First-principles data

## Ti (titanium) (P63/mmc, #194), Be dissolved
RPBE on r2SCAN geometries results
remark: the same calculation in r2SCAN missed its lab check on differences between solutes
Q_vac (equilibrium, from the most stable site): 3.01 eV

## Os (osmium) (P63/mmc, #194), La dissolved
PBEsol on r2SCAN geometries results
remark: the same calculation in r2SCAN missed its lab check on differences between solutes; may not be converged with the cell's size; this route is in doubt
Q_vac (equilibrium, from the most stable site): 4.99 eV

## Rh (Fm-3m), dissolved Bi
DFT-r2SCAN results
remark: this method missed its lab check on differences between solutes
Q_vac (equilibrium, from the most stable site): 3.20 eV

## Mo (molybdenum) (Im-3m, #229), K dissolved
PBEsol on r2SCAN geometries results
remark: the same calculation in r2SCAN missed its lab check on differences between solutes
Q_vac (equilibrium, from the most stable site): 3.83 eV

## Re (rhenium) (P63/mmc, #194), Nb dissolved
optB86b-vdW on r2SCAN geometries results
remark: the same calculation in r2SCAN missed its lab check on differences between solutes
Q_vac (equilibrium, from the most stable site): 4.73 eV

## Ag (metallic silver) (Fm-3m, #225), Bi dissolved
optB86b-vdW on r2SCAN geometries results
remark: the same calculation in r2SCAN missed its lab check on differences between solutes
Q_vac (equilibrium, from the most stable site): 1.39 eV

## W (wolfram) (Pm-3n, #223), Ag dissolved
DFT-r2SCAN results
remark: this method missed its lab check on differences between solutes
Q_vac (equilibrium, from the most stable site): 6.52 eV

## Ru (elemental ruthenium) (P63/mmc, #194), Sb dissolved
PBEsol on r2SCAN geometries results
remark: the same calculation in r2SCAN missed its lab check on differences between solutes
Q_vac (equilibrium, from the most stable site): 4.94 eV

## Zr (zirconium) (P63/mmc, #194), Ir dissolved
DFT-r2SCAN results
remark: this method missed its lab check on differences between solutes
Q_vac (equilibrium, from the most stable site): 3.07 eV